Simulation summary

1. InSb(100) [F4̄3m] on a HfO₂(111̄) [P2₁/c] substrate: r2SCAN+rVV10 with HSE06 band edges VBM of InSb relative to HfO₂ 4.05 eV, CBM of InSb relative to HfO₂ -1.53 eV